| crystal | symmetry | method | remark | result |
|---|---|---|---|---|
| W | Im-3m | PBEsol + non-self-consistent spin-orbit coupling on rescaled r2SCAN geometries | not checked against measurements | bulk ballistic conductance per unit area along [011] at 300 K 0.824 ×10¹⁵ S/m² |
| NiAl | Pm-3m | PBEsol on rescaled r2SCAN geometries | not checked against measurements | bulk ballistic conductance per unit area along [110] at 300 K 1.03 ×10¹⁵ S/m² |
| NbSi2 | P6_222 | DFT (r2SCAN) | not checked against measurements | bulk ballistic conductance per unit area along [0001] at 300 K 0.338 ×10¹⁵ S/m² |
| CoSi | P213 | DFT (r2SCAN) | not checked against measurements | bulk ballistic conductance per unit area along [110] at 300 K 0.0659 ×10¹⁵ S/m² |
| Al | Fm-3m | RPBE on rescaled r2SCAN geometries | not checked against measurements | bulk ballistic conductance per unit area along [110] at 300 K 1.44 ×10¹⁵ S/m² |
| Au | Fm-3m | PBEsol on rescaled r2SCAN geometries | not checked against measurements | bulk ballistic conductance per unit area along [1-21] at 300 K 0.883 ×10¹⁵ S/m² |
| Ir | Fm-3m | RPBE on rescaled r2SCAN geometries | not checked against measurements | bulk ballistic conductance per unit area along [1-21] at 300 K 1.98 ×10¹⁵ S/m² |
| RuAl | Pm-3m | PBEsol on rescaled r2SCAN geometries | not checked against measurements | bulk ballistic conductance per unit area along [110] at 300 K 1.37 ×10¹⁵ S/m² |
| Co | Fm-3m | RPBE on rescaled PBEsol geometries | not checked against measurements | bulk ballistic conductance per unit area along [011] at 300 K 1.59 ×10¹⁵ S/m² |
| Pt | Fm-3m | PBEsol + non-self-consistent spin-orbit coupling | not checked against measurements | bulk ballistic conductance per unit area along [110] at 300 K 1.76 ×10¹⁵ S/m² |
| WC | P-6m2 | PBEsol on rescaled r2SCAN geometries | not checked against measurements | bulk ballistic conductance per unit area along [0001] at 300 K 0.245 ×10¹⁵ S/m² |
| Ag | Fm-3m | PBEsol + non-self-consistent spin-orbit coupling on rescaled r2SCAN geometries | not checked against measurements | bulk ballistic conductance per unit area along [10-1] at 300 K 0.925 ×10¹⁵ S/m² |
| Al3Sc | Pm-3m | RPBE on rescaled r2SCAN geometries | not checked against measurements | bulk ballistic conductance per unit area along [001] at 300 K 0.574 ×10¹⁵ S/m² |
| Ru2Si | Pnma | PBEsol + non-self-consistent spin-orbit coupling on rescaled r2SCAN geometries | not checked against measurements | bulk ballistic conductance per unit area along [100] at 300 K 0.491 ×10¹⁵ S/m² |
| RhAl | Pm-3m | PBEsol + non-self-consistent spin-orbit coupling on rescaled r2SCAN geometries | not checked against measurements | bulk ballistic conductance per unit area along [10-1] at 300 K 0.422 ×10¹⁵ S/m² |
| TaN | P-6m2 | DFT (r2SCAN) | not checked against measurements | bulk ballistic conductance per unit area along [10-10] at 300 K 0.0358 ×10¹⁵ S/m² |